DFT results

Zr2TiPtSe8 (P2/m), at 4 GPa / HSE06+D3(BJ) / density of states within about 0.4 eV of the Fermi level 0.077 states/eV per atom
trigonal Al2BN2Sb (P3m1) / HSEsol / density of states within about 0.4 eV of the Fermi level 0.092 states/eV per atom
tetragonal Ni3CuBa2P8 (P-4m2), -1.2% uniaxial deformation along [110] / DFT (PBEsol) / density of states within about 0.4 eV of the Fermi level 0.318 states/eV per atom / energy relative to the unstrained cell 0.909 meV/atom / uniaxial stress, positive in tension -1.314 GPa
trigonal Sn2Nb2S7Se (P3m1) / DFT (r2SCAN) / density of states within about 0.4 eV of the Fermi level 0.325 states/eV per atom
trigonal Pt3NbS8 (P-3m1), +1.2% (0001) biaxial strain / GFN1-xTB (tight binding) (remark: doubtful: it relaxed to a cell whose proportions differ from the given one's by over 8%) / density of states within about 0.4 eV of the Fermi level 0.610 states/eV per atom / energy relative to the unstrained cell 1.311 meV/atom / mean in-plane stress, positive in tension 1.018 GPa
rhombohedral Ti3ZrTe8 (R-3m) / HSE06+D3(BJ) (remark: doubtful) / density of states within about 0.4 eV of the Fermi level 0.274 states/eV per atom
cubic Zr3As4 (I-43d) / MS-PBEl / density of states within about 0.4 eV of the Fermi level 0.245 states/eV per atom
trigonal Sn3Ta2Te10 (P-3m1), +2% (0001) biaxial strain / rev-vdW-DF2 / density of states within about 0.4 eV of the Fermi level 0.652 states/eV per atom / energy relative to the unstrained cell 4.689 meV/atom / mean in-plane stress, positive in tension 1.092 GPa
Cu2Cr3SbS8 (R-3m) / DFT (PBEsol) / density of states within about 0.4 eV of the Fermi level 0.385 states/eV per atom / spin polarisation near the Fermi level 53.84 % / shear modulus (Hill average) 42.61 GPa / Young's modulus (Hill average) 111.4 GPa / elastic constant C11 144.1 GPa / elastic constant C12 63.29 GPa
TiFeB2 (P21/c) / DFT (r2SCAN) / density of states within about 0.4 eV of the Fermi level 0.420 states/eV per atom / spin polarisation near the Fermi level -1.40 % / largest spin moment on one atom 2.356 μB
cubic Al3Pu (Pm-3m) / LDA (VWN) / density of states within about 0.4 eV of the Fermi level 1.106 states/eV per atom / largest spin moment on one atom 4.886 μB
orthorhombic TaSe5 (Cmcm), pressurized to 4.5 GPa / vdW-DF-cx / density of states within about 0.4 eV of the Fermi level 0.341 states/eV per atom
tetragonal Mo3Nb5 (P4/mmm) / BEEF-vdW / density of states within about 0.4 eV of the Fermi level 0.870 states/eV per atom
orthorhombic Pd11Mn (Immm), -1.6% (001) biaxial strain / DFT (r2SCAN) (remark: not the ground state) / density of states within about 0.4 eV of the Fermi level 1.148 states/eV per atom / spin polarisation near the Fermi level -16.10 % / largest spin moment on one atom 4.193 μB
orthorhombic PtYSiGe (Amm2) / DFT (PBEsol) / density of states within about 0.4 eV of the Fermi level 0.335 states/eV per atom / energy relative to the C2/m order 19.09 meV/atom
orthorhombic Al3Cu2NiHfSc2 (Amm2) / DFT (r2SCAN) / density of states within about 0.4 eV of the Fermi level 0.476 states/eV per atom
hexagonal Ta2Ca3O3Se4 (P6_3) / vdW-DF-cx (remark: doubtful: the average over energy may be far from the value at the Fermi level itself, and can even change the other way) / density of states within about 0.4 eV of the Fermi level 0.280 states/eV per atom
Nb11Mo (Cmmm) / hybrid DFT (HSE06) / density of states within about 0.4 eV of the Fermi level 1.103 states/eV per atom
orthorhombic Ir3RuO8 (Immm), under biaxial strain of -3% in the (100) plane, other dimensions fixed / DFT (r2SCAN) / density of states within about 0.4 eV of the Fermi level 0.423 states/eV per atom / energy relative to the unstrained cell 40.54 meV/atom / mean in-plane stress, positive in tension -21.24 GPa
orthorhombic Fe5Ge2 (Ibam), +1% (001) biaxial strain / DFT (PBEsol) / density of states within about 0.4 eV of the Fermi level 0.880 states/eV per atom / spin polarisation near the Fermi level -18.69 % / largest spin moment on one atom 2.353 μB / energy relative to the unstrained cell 1.668 meV/atom / mean in-plane stress, positive in tension 2.027 GPa
orthorhombic Ga5CdFe (Ama2) / optPBE-vdW / density of states within about 0.4 eV of the Fermi level 0.503 states/eV per atom
tetragonal Pt6IrMn (I4/mmm) / DFT (r2SCAN) / density of states within about 0.4 eV of the Fermi level 0.963 states/eV per atom / largest spin moment on one atom 4.147 μB
Ba5V5O14 (P-3m1), +1.5% biaxial strain in the (0001) plane / DFT (PBEsol) / density of states within about 0.4 eV of the Fermi level 0.402 states/eV per atom / spin polarisation near the Fermi level 50.98 % / largest spin moment on one atom 1.128 μB
β-Pt3Nb, pressurized to 10 GPa / revTPSS / density of states within about 0.4 eV of the Fermi level 0.501 states/eV per atom
orthorhombic Zn3Mg3Ni4Sr2 (Cmmm) / DFT (r2SCAN) / density of states within about 0.4 eV of the Fermi level 0.475 states/eV per atom
trigonal PtSn2VSe8 (P-3m1) / r2SCAN+rVV10 / density of states within about 0.4 eV of the Fermi level 0.296 states/eV per atom / spin polarisation near the Fermi level 57.53 % / largest spin moment on one atom 1.605 μB
rhombohedral ZrSc8N6 (R-3), pressurized to 4.5 GPa / HSE12s / density of states within about 0.4 eV of the Fermi level 0.285 states/eV per atom
tetragonal SnAuSb (P4_222) / optPBE-vdW / density of states within about 0.4 eV of the Fermi level 0.435 states/eV per atom
Co2Ni (Pnma) / DFT (r2SCAN) / density of states within about 0.4 eV of the Fermi level 0.887 states/eV per atom / spin polarisation near the Fermi level -70.33 % / largest spin moment on one atom 1.933 μB
hexagonal Ru2SrBaO6 (P6_3/mmc), pressurized to 2 GPa / rMS-RPBEl / density of states within about 0.4 eV of the Fermi level 0.565 states/eV per atom
triclinic C12H12Cl4AuN2 (P-1), pressurized to 2 GPa / DFT (r2SCAN) / density of states within about 0.4 eV of the Fermi level 0.103 states/eV per atom
In6AlN5Sb2 (R3m) / DFT (r2SCAN) / density of states within about 0.4 eV of the Fermi level 0.167 states/eV per atom